Crystal, Symmetry, Case, Method, Remark, Result
MoSi2, Pnma, "(001) surface plane, 16.7 Å film", PBEsol, -, surface energy σ 2.89 J m-2
FeNiGe, P63/mmc, -, PET-OMat-S (machine-learned potential), not the ground state, cell volume per atom 12.1 Å^3/atom
In5As4Sb, Imm2, "(100) surface, 6.6 Å film", PBEsol, -, electron affinity (EA) 4.53 eV
SrSc2In3, P4/mmm, "(101) surface, 6.9 Å film", HSE06, -, theoretical electronic band gap 0.00 eV
ordered In0.25Al0.75N, Pm, "carbon-on-nitrogen substitution (site 4 of 4), 6.25% C", LDA, -, net magnetic moment of the simulation cell (spin only) 1 Bohr magnetons; maximum spin magnetic moment on a single atom 0.518 Bohr magnetons
Pt5Ag, Cmmm, -, EAM (force field), -, cell volume per atom 15.1 Å^3/atom
FrHPo, Amm2, "(010) surface plane, 6.2 Å film", HISS, -, IP 2.39 eV
Fe3InSn2, Cmmm, -, PET-OMat-S (machine-learned potential), not the ground state, Hill shear modulus 55.11 GPa; polycrystalline Young's modulus (Hill) 138.2 GPa; elastic stiffness c11 174.9 GPa; elastic stiffness c12 76.25 GPa; elastic stiffness c13 36.04 GPa; elastic stiffness c33 196.5 GPa